Simulation summary

Mg4TiPt5 (P4/mmm), (110) surface, 8.3 Å film
functional: HSE
DOS near E$_F$ (about ±0.2 eV): 0.334 states/eV per atom

Zr$_2$HfCN$_2$(001) surface (I4/mmm, no. 139), t$_{film}$ = 13.8 Å
functional: r²SCAN
DOS near E$_F$ (about ±0.2 eV): 0.255 states/eV per atom

Ni$_3$Ti$_2$Si$_4$(11$\bar{2}$0) surface (P$\bar{3}$m1, no. 164), t$_{film}$ = 3.8 Å
functional: HSE
DOS near E$_F$ (about ±0.2 eV): 0.462 states/eV per atom

ScLa$_4$(101) surface (I4/mmm, no. 139), t$_{film}$ = 10.7 Å
functional: r²SCAN
DOS near E$_F$ (about ±0.2 eV): 1.612 states/eV per atom

body-centered tetragonal Ga
functional: GGA-PBEsol
DOS near E$_F$ (about ±0.2 eV): 0.351 states/eV per atom
mean magnitude of the group velocity on the Fermi surface: 17.43 10⁵ m/s

Zr2MoRh (Fm-3m), (110) surface, 9.2 Å film
functional: rev-vdW-DF2
DOS near E$_F$ (about ±0.2 eV): 1.050 states/eV per atom

Mg3Zn2In (P4/mmm), (110) surface, 4.6 Å film
functional: r²SCAN
remark: doubtful
DOS near E$_F$ (about ±0.2 eV): 0.502 states/eV per atom

MoW$_3$N$_4$(010) surface (Pmn2$_1$, no. 31), t$_{film}$ = 11.4 Å
functional: GGA-PBEsol
DOS near E$_F$ (about ±0.2 eV): 0.482 states/eV per atom

InAg$_2$Mg$_2$, (100)-oriented film, ~8 Å thick, indexed on the ordered crystal's axes
functional: LDA (VWN)
DOS near E$_F$ (about ±0.2 eV): 0.395 states/eV per atom

TaB(100) surface (Cmcm, no. 63), t$_{film}$ = 9.8 Å
functional: BEEF-vdW
DOS near E$_F$ (about ±0.2 eV): 0.505 states/eV per atom

YZnNiGe2 (I-4m2)
functional: BEEF-vdW
DOS near E$_F$ (about ±0.2 eV): 0.232 states/eV per atom

Ir2CoNi (I-4m2), (100) surface, 3.6 Å film
functional: HSEsol
DOS near E$_F$ (about ±0.2 eV): 0.530 states/eV per atom
spin polarization around the Fermi energy: -13.27 %
maximum atom-resolved spin moment: 2.219 μ_B

NbTi$_3$(010) surface (Amm2, no. 38), t$_{film}$ = 6.3 Å
functional: GGA-PBEsol
DOS near E$_F$ (about ±0.2 eV): 1.762 states/eV per atom

ZnRh$_2$Ba(11$\bar{2}$0) surface (R$\bar{3}$m, no. 166), t$_{film}$ = 11.1 Å
functional: HSE
DOS near E$_F$ (about ±0.2 eV): 0.334 states/eV per atom

CaRuNiGa2 (I-4m2), (100) surface, 8.3 Å film
functional: GGA-PBEsol
DOS near E$_F$ (about ±0.2 eV): 0.589 states/eV per atom

LaPtGe3 (P2/m), (100) surface, 17.0 Å film
functional: r²SCAN
DOS near E$_F$ (about ±0.2 eV): 0.360 states/eV per atom

Au2SnBi (Pmmn), (100) surface, 8.8 Å film
functional: r²SCAN+SOC
remark: doubtful
DOS near E$_F$ (about ±0.2 eV): 0.473 states/eV per atom

Ni$_4$Co (I4/m, no. 87)
functional: PBEsol+SOC
DOS near E$_F$ (about ±0.2 eV): 1.350 states/eV per atom
maximum atom-resolved spin moment: 1.724 μ_B
maximum magnitude of the site-projected orbital moment: 0.073 μ_B

Ni$_4$CoFe(110) surface (Pmm2, no. 25), t$_{film}$ = 4.0 Å
functional: SOGGA
DOS near E$_F$ (about ±0.2 eV): 1.299 states/eV per atom
maximum atom-resolved spin moment: 2.914 μ_B

W$_4$Ti(110) surface (I4/m, no. 87), t$_{film}$ = 10.0 Å
functional: r²SCAN+SOC
DOS near E$_F$ (about ±0.2 eV): 0.837 states/eV per atom

NiTi$_2$As (P2$_1$/m, no. 11)
functional: LDA
DOS near E$_F$ (about ±0.2 eV): 0.897 states/eV per atom

MoAlZrN$_3$(110) surface (I4mm, no. 107), t$_{film}$ = 4.3 Å
functional: LDA
remark: doubtful
DOS near E$_F$ (about ±0.2 eV): 0.530 states/eV per atom

Zr8CN2 (C2/m), (001) surface, 4.9 Å film
functional: vdW-DF2
DOS near E$_F$ (about ±0.2 eV): 1.073 states/eV per atom

CuCo$_2$Ru$_3$ (Amm2, no. 38)
functional: LDA
DOS near E$_F$ (about ±0.2 eV): 1.233 states/eV per atom
spin polarization around the Fermi energy: 1.58 %
maximum atom-resolved spin moment: 1.025 μ_B